We ran a calculation of effective masses (r2SCAN on HSE06's structure, without spin-orbit coupling) on CdCu2GeSTe3 in Cm, monoclinic and found that its distance from the holes' edge to the other spin's is 0.00 eV.